DFT results

Q: What does HSE06 hybrid DFT give for Al5N3O3 (Pmm2, #25)?
A: The computed band gap is 5.0 eV.

Q: What does r2SCAN+rVV10 give for the (100) surface of In2Te (P4/nmm)?
A: The surface energy σ is 0.3 J/m².

Task: estimate the r2SCAN meta-GGA result for O9Sm2Zr3 (P-1, #2) (remark: 4f levels left out).
Answer: computed band gap 4.2 eV

Task: estimate the r2SCAN+rVV10 result for Au2SiTe3 (Cc, #9).
Answer: K0 31 GPa

Task: estimate the DFT (PBEsol) result for IrRh2 (P63/mmc, #194).
Answer: modulus of rigidity 178 GPa and tensile modulus 452 GPa

Task: estimate the r2SCAN meta-GGA result for Al2Ba2O6Yb (R-3m, #166).
Answer: K0 105 GPa

Task: estimate the strained cells' stresses (r2SCAN+rVV10) result for AsHgP (P41212, #92) (temperature: 600, bands: hse06, carriers: holes, doping: 19).
Answer: AMSET input longitudinal modulus 92 GPa

Task: estimate the r2SCAN meta-GGA result for FeCo3AlSi (P3m1).
Answer: modulus of rigidity 125 GPa and tensile modulus 314 GPa

Task: estimate the DFT (PBEsol) result for B8CaLiN3O3Sc8 (P3m1, #156).
Answer: V/N 11 Å³ per atom

Q: What does r2SCAN meta-GGA give for LiOPd2Ti3 (Fd-3m, #227)?
A: The mass density is 6.75 g/cm^3, the formation energy ΔEcp relative to the most competing phases is 91 meV/atom, the cohesive energy of the solid is 4.90 eV atom⁻¹ and the DOS(EF) is 0.79 per eV per atom.

Task: estimate the r2SCAN+U result for Br4Cl2Fe4O10PbSr6 (Pmm2, #25).
Answer: E_form -2.3 eV atom⁻¹

Q: What does Boltzmann equation in PET-MAD, on a structure that the potential relaxed and DFT didn't give for beryllium sulfate (I-4, #82) (temperature: 300)?
A: The relative coherence contribution to the lattice thermal conductivity at room temperature (BTE, machine-learned potential) is 0.98 %, the Γ_4ph/Γ_total of heat-carrying modes (300 K, BTE, ML potential) is 25.0 %, the Λ50 at room temperature (phonon BTE, MLIP) is 21.6 nm, the κ_lat (a axis, 300 K, MLIP-BTE) is 15.52 W m-1 K-1, the b-axis lattice thermal conductivity at room temperature (machine-learned interatomic potential, phonon BTE) is 15.52 W m-1 K-1 and the phonon thermal conductivity along the c axis at room temperature from the BTE with an ML potential is 13.28 W m-1 K-1.